reaction TiCpCl3* + SiCl3* → TiCpCl2* + SiCl4* on Si-terminated C54-TiSi2(111) by rev-vdW-DF2 (remark: this method puts whole depositions too far uphill) → ΔE$_{rxn}$ (species adsorbed separately) 0.44 eV
bare TiN(100) slab, reaction [C5H4N]* + Ru(EtCp)(dmpd) → dmpd* + [C5H4N]Ru(EtCp)* (Ru(EtCp)(dmpd) = (2,4-dimethylpentadienyl)(ethylcyclopentadienyl)ruthenium) at a full inhibitor layer of pyridine (bound by pyridine → C5H4N* + ½ H2; 4.5 per nm²), less one molecule per cell,, lateral cell area: 1.78 nm² by r2SCAN+rVV10 (remark: not checked against measurements; a structure isn't fully relaxed; from a constrained structure, not a true saddle) → ΔE‡ relative to the separated reactants 6.21 eV
diamond cubic Si [Fd-3m], point defect Cu$_{Si}$, M$_{tot}$ = 1 μ_B at q = 0, M$_{tot}$ = 0 μ_B at q = -1 by hybrid DFT (HSE06) (remark: the spin is unsure; a lower electronic state was found; the carrier changes its orbital on the way; such barriers missed their lab check, and real ones can be far lower) → Marcus barrier for conduction-band electron capture by the 0 charge state 0.33 eV, Marcus hole-capture barrier, q = -1 0.10 eV
hydrolysis of the Si–H bond of the silicon cluster model Si(SiH$_3$)$_2$(OH)-H in water, associative reaction in pure water with 3 more waters included explicitly by PBE0-D3(BJ)/SMD//B3LYP-D4 (remark: this method missed its lab check) → free energy of activation ΔG$_{act}$ (25 °C, max. rise from reactants or any prior minimum) 89.5 kJ mol⁻¹, common logarithm of the transition-state theory (TST) rate per bond per second in pure water at 25 °C -2.9
zircon-type ZrSiO$_4$, (H$_{i}$ + F$_{O}$) complex, charge -1, C1 symmetry, atom: the defect's F, with 1 Si, 1 H, 2 Zr and 1 O as neighbours by DFT (r2SCAN) (remark: a nearby empty level may soften the modes too much) → largest wavenumber from the one-atom partial Hessian (rest of the lattice frozen) 409 cm-1, single-atom vibrational frequency along the axis of intermediate stiffness with all other atoms frozen 345 cm-1, Einstein-oscillator wavenumber ν̃_E for one atom vibrating along its axis of smallest force constant in an otherwise rigid lattice 294 cm-1
the reaction Ir(cod)Cp(g) + 7/6 HCHO(g) → Ir(s) + 17/6 CpH(g) + 7/6 H2O(g), cod: 1,5-cyclooctadiene by ωB97M-V with measured sublimation enthalpies (remark: this method missed its lab check) → ΔH$_{rxn}$(298 K) 0.08 eV
gaseous MoCp2(NH2), name: amidobis(cyclopentadienyl)molybdenum by ωB97M-V//ωB97X-D3(BJ) (remark: not checked against measurements) → ionisation energy (vertical) 5.27 eV, adiabatic ionization energy 5.18 eV, adiabatic electron affinity 0.54 eV, vertical detachment energy of the anion 0.90 eV
3C-SiC [F-43m], point defect Rh$_{Si}$, minimum-energy configuration at every charge state by hybrid DFT (HSE06) (remark: not checked against measurements) → hydrostatic strain-induced shift in formation energy for charge state q = 0 at ΔV/V = -1.5% 108 meV, hydrostatic strain-induced shift in formation energy for charge state q = 0 at ΔV/V = +1.5% -104 meV, E$_f$(ε) − E$_f$(0) for charge state q = 0, biaxial strain ε = -2% in the (001) plane, most favorable orientation 48 meV, E$_f$(ε) − E$_f$(0) for charge state q = 0, biaxial strain ε = +2% in the (001) plane, most favorable orientation -254 meV, formation enthalpy change of the defect in charge state 0 with uniaxial loading along [110] to -1% strain, preferred orientation 13 meV, formation enthalpy change of the defect in charge state 0 with uniaxial loading along [110] to +1% strain, preferred orientation -95 meV
rutile TiO$_2$, (100) film strained 50% of the way to the lattice of RhO2, space group Pnn2, the ideal rutile cell's axes by PBEsol on r2SCAN+rVV10 geometries (remark: not checked against measurements) → site-averaged aa component of the Ti Born effective charge tensor 6.46 e, mean Ti BEC along b 6.37 e, mean titanium Born dynamical charge along c 7.50 e, site-averaged aa component of the O Born effective charge tensor -3.23 e, mean O BEC along b -3.19 e, mean oxygen Born dynamical charge along c -3.75 e
In-Ga-Zn oxide (amorphous, 1:1:4 metal atomic ratio), O atom (neighbours Ga at 1.90 Å (which has 5 O), In at 2.10 Å (6 O), Zn at 2.11 Å (4 O), Zn at 2.20 Å (4 O); 2.79 Å from the defect) at an O vacancy (charge 0; the missing O was bonded to 1 Ga and 3 Zn; nearest metals Zn at 1.5 Å, Ga at 1.6 Å, Zn at 2.2 Å, Zn at 2.6 Å and Zn at 2.8 Å) by LAK with a full core hole on r2SCAN geometries (remark: such values missed their lab check; a learned potential made the glass; includes a lasting rearrangement of the glass) → E$_{onset}$(with defect) − E$_{onset}$(without defect) for the same atom's O K-edge absorption -0.14 eV, ΔE$_{centroid}$ (O K-edge XAS, relative to the same atom without the defect) -0.25 eV
polar orthorhombic (Pca21) HfO$_2$ with Dy on 12.5% of the cation sites and compensating vacancies on 3.12% of the O sites, σ = 0, single SQS configuration, Hf$_{28}$Dy$_4$O$_{62}$ by DFT (LDA) (remark: not checked against measurements; 4f levels left out) → computed energy gap (counting any defect levels) 3.81 eV
the 180° domain wall on (010) in polar orthorhombic (Pca21) HfO2, with the tetragonal pattern kept and the polar layers shifted by half a cell, at +1% biaxial strain across the polar axis by DFT (r2SCAN) (remark: not checked against measurements) → domain-wall energy 329.3 mJ/m², energy barrier for collective wall migration by one step (O remains in its cation tetrahedron) 20.1 mJ/m², change in polarization across the wall, with oxygen staying in its cation tetrahedron 96.6 μC cm⁻²
AlIn$_3$As$_4$ [P-43m], point defect Mg$_{Al}$, alloy with an ordered atomic arrangement by hybrid DFT (HSE06) → nearest-neighbour distance d$_{NN}$ of Mg (neighbour: As), charge -1 2.58 Å, magnesium displacement from the lattice site in the -1 charge state 0.01 Å
bare W(110) surface, reaction Hf(MeCp)2Me(OMe) → Hf(MeCp)2(OMe)* + Me* (Hf(MeCp)2Me(OMe) = methoxo(methyl)bis(methylcyclopentadienyl)hafnium) at a full inhibitor layer of butylphosphonic acid (bound by BuPO3H2 → PC4H10O3* + ½ H2; 5.4 per nm²), lateral cell area: 1.48 nm² by optB88-vdW//r2SCAN+rVV10 (remark: not checked against measurements; a surface atom is drawn up, over an unknown barrier; from a constrained structure, not a true saddle; its electronic state is in doubt; the inhibitors move aside, over an unknown barrier) → ΔE‡ relative to the separated reactants 10.97 eV, activation energy E$_a$ referenced to the adsorbed state 11.79 eV, E$_{TS}$(inhibited) − E$_{TS}$(uninhibited), each at its best site 13.38 eV
CH$_3$CHCH$_2$_ad → CH$_2$CHCH$_2$_ad + H_ad on δ-Ni$_2$Si (100) (Ni-terminated, axes b < a < c) by RPBE//rev-vdW-DF2 → intrinsic activation energy of the surface step, from the adsorbed reactant 0.82 eV, transition-state energy referenced to the vapour-phase reactant 0.20 eV
LaScO$_3$ in its perovskite form, stress-free Pnma structure, pseudocubic axes a ≤ b ≤ c, single domain, 0 K, constant strain by r2SCAN+rVV10 with its own Born charges and ε∞ → a-axis static dielectric constant 28.8, zero-frequency dielectric constant for E ∥ b 28.8, ε$_c$(0) 28.8
prereaction complex for the ligand exchange IrF$_6$(g) + Al(CH$_3$)$_2$Cl(g) → IrClF$_5$(g) + Al(CH$_3$)$_2$F(g), spin quartet by ωB97M-V//ωB97X-D3(BJ) (remark: not checked against measurements; strong spin-orbit coupling is left out) → H(298 K) − ΣH(free reactants, 298 K) -195.9 kJ mol⁻¹
amorphous In-Ga-Zn oxide (In:Ga:Zn = 1:3:2), O vacancy (charge +1; the missing O was bonded to 2 Ga and 1 Zn; nearest metals Ga at 1.7 Å, Zn at 2.9 Å, Ga at 3.0 Å, Ga at 3.1 Å and Ga at 3.3 Å) by hybrid DFT (HSE06) (remark: not checked against measurements; a learned potential made the glass) → energy relative to the average of the two neighboring charge states (positive if this form is never stable) 1.28 eV
rutile SnO$_2$, point defect Ni$_{i}$, dopant-favourable growth limit, μ_Ni − μ_Ni(elemental) = 0 eV by r2SCAN with HSE06 band edges (remark: a lower state may be missing; not checked against measurements) → formation energy at the VBM for charge state +2 -3.43 eV, formation energy (E$_F$ = E$_g$/2) -0.58 eV
bare Cu(111) surface, reaction [C2F3O2]* + HfCl4 → Cl* + [C2F3O2]HfCl3* at a full inhibitor layer of CF3COOH (bound by CF3COOH → C2O2F3* + ½ H2; 6.1 per nm²), less one molecule per cell,, supercell area 1.48 nm², p$_{gas}$ = 10 Pa by transition-state theory on r2SCAN+rVV10 (remark: not checked against measurements; from a constrained structure, not a true saddle; the product can fall back, so it assumes a further step that takes 1 s; the top may be a constrained point on the way into the layer; with estimated vibrations) → log10 of the net turnover frequency in s⁻¹ at 150 °C, neglecting competing reactions 0.9, log10 of the net turnover frequency in s⁻¹ at 250 °C, neglecting competing reactions -1.6, log10 of the net turnover frequency in s⁻¹ at 350 °C, neglecting competing reactions -3.2
the reaction RhF* → Rh* + F* on Rh(111) precovered with 23.8 B per nm², 1.01 nm² cell by RPBE//rev-vdW-DF2 (remark: the surface itself rearranges; a bond is so stretched that an adsorbate may be little more than its pieces; the layer rearranges into a lower form than its reference; the layer has a lower arrangement that the search missed; the saddle has no imaginary mode on a rigid slab; counts from the reactant's rearranged layer) → intrinsic activation energy of the surface step, from the adsorbed reactant 0.08 eV
Ga$_2$Ni$_4$La$_3$ [C2/m], relaxed using the r2SCAN functional, b the shortest axis and a the longest by r2SCAN + spin-orbit coupling → ρ$_{0λ}$ from the directionally averaged conductivity in the constant-mean-free-path approximation 18.6 ×10⁻¹⁶ Ω m²
α-cristobalite SiO2(101) with 4.9 single silanols per nm², O atom (in CH4AlO; bonded to H and Al; accepting an H bond from O) of the adsorbed product of the step O-AlMe2* + H2O → O-AlMe(OH)* + CH4 (earlier: AlMe3 monomer binds at O-H and loses Me as CH4), coverage 0.61 per nm² by HSE06 ΔSCF on r2SCAN+rVV10 geometries (remark: its lab check passed, but had no case like this; the product may have lower forms) → O 1s BE (vs. E$_{vac}$ of the adsorbate-free surface, one-point calibration to experiment) 537.66 eV, O 1s core-level shift with respect to the substrate line -0.29 eV
a Si dangling bond (backed by three Si) near the interface of SiO2 on Si0.75Ge0.25(001) strained to Si, 0.8 Å into the Si0.75Ge0.25 from interface 2 by hybrid DFT (HSE06) (remark: one site in one model) → total spin magnetic moment (q = 0) 1 Bohr magnetons, distance from the Si atom to its nearest bonded neighbour, Si, charge state 0 2.346 Å, intrinsic atomic orbital (IAO) partial charge of Si in charge state 0 -0.02 e, maximum on-site spin moment from Hirshfeld partitioning, on Si, charge state 0 0.56 Bohr magnetons
polar orthorhombic (Pca21) ZrO$_2$ with Sc on 12.5% of the cation sites and compensating vacancies on 3.12% of the O sites, σ = 0, single SQS configuration, Zr$_{28}$Sc$_4$O$_{62}$ by r2SCAN+rVV10 (remark: the polar phase is strongly distorted) → volume/cation 33.79 Å3, ⟨δ$_{polar}$⟩ of the anions from fluorite sites 0.212 Å
gas-phase dissociative electron attachment e⁻ + NMe2Pr → CH3NCH2CH2CH3⁻ + CH3, parent molecule: N,N-dimethylpropylamine by ωB97M-V//ωB97X-D3(BJ) (remark: not checked against measurements) → thermochemical reaction threshold ΔE(0 K) 2.64 eV
InGaZnO$_4$ (amorphous, low density, 4.75 g/cm³), O atom (bonded to 2 In and 1 Ga; 3.82 Å from the defect) at interstitial H (charge +1; as a hydroxyl; nearest metals Zn at 2.4 Å, Ga at 2.5 Å, Ga at 2.6 Å, In at 2.8 Å and In at 3.0 Å) by LAK on r2SCAN geometries (remark: such values missed their lab check; a learned potential made the glass; includes a lasting rearrangement of the glass) → ¹⁷O NMR quadrupolar coupling parameter C_Q 4.28 MHz
gas-phase reaction e + RhO$_2$ → RhO + O⁺ + 2e by PBE0-D3(BJ)//ωB97X-D3(BJ) (remark: not checked against measurements) → thermochemical reaction threshold ΔE(0 K) 17.75 eV
gas-phase dissociation RhCp(CO) → RhCp + CO by ωB97M-V//ωB97X-D3(BJ) (remark: not checked against measurements; unsure, as CCSD(T) disagrees; a ground state's spin is unsure) → energy required to break the bond at T = 0 K 1.69 eV
N in place of one Ni atom 4.3 Å below the Al-terminated NiAl(100) surface, N relaxes off the site by rev-vdW-DF2 → N height above the topmost atoms of the clean surface -2.81 Å, off-center displacement of N 1.49 Å, closest nitrogen–aluminum contact distance 1.95 Å, closest nitrogen–nickel contact distance 2.00 Å, AIM atomic charge q_N -2.19 e, maximum host-atom displacement 0.55 Å
amorphous oxide of Ga and Zn in the atomic ratio 1:1, Zn atom (neighbours O at 1.94 and 2.05 Å; H at 1.63 Å; nearest metal Ga at 2.54 Å; 1.63 Å from the defect) at an O vacancy holding one H (charge 0; as H on metal; the missing O was bonded to 1 Ga and 3 Zn; nearest metals Zn at 1.7 Å, Zn at 2.0 Å, Ga at 2.2 Å, Zn at 2.7 Å and Ga at 3.3 Å) by HSE06 on r2SCAN geometries (remark: not checked against measurements; a learned potential made the glass; the isotropic part lacks core polarization; this form is never the stable one in HSE06) → Fermi contact term a$_{iso}$ for ⁶⁷Zn 165 MHz, smallest-magnitude principal value of the ⁶⁷Zn hyperfine tensor 152 MHz, intermediate-magnitude principal component of the zinc-67 hyperfine interaction 154 MHz, largest-magnitude principal component of the zinc-67 hyperfine interaction 190 MHz
In-Ga-Zn oxide (amorphous, 2:2:1 metal atomic ratio), Ga atom (with a share of the trapped electrons; neighbours O at 1.85, 1.87 and 1.91 Å; nearest metal In at 2.69 Å; 5.87 Å from the defect) at interstitial H (charge -1; as a hydroxyl; nearest metals Zn at 2.5 Å, In at 2.6 Å, In at 2.6 Å, Zn at 2.9 Å and Ga at 3.0 Å) by HSE06 on r2SCAN geometries (remark: such values missed their lab check; a learned potential made the glass; metals trap two of the electrons, and in HSE06 such forms are almost never as stable as charge +1; includes a lasting rearrangement of the glass) → ⁷¹Ga C_Q -16.8 MHz, quadrupolar asymmetry parameter η$_Q$ 0.57